In4N3As (P3m1, #156) was studied in DFT (PBEsol), where its ΔE_f equals 0.07 eV/atom.